DFT results

trigonal In$_{5}$AlSb$_{6}$ [P3m1], Te substitutional on Sb (site 4 of 6), 1 in 18; HSE (remark: doubtful: it includes the strain energy of another functional's geometry); ΔE$_{sub}$ 0.45 eV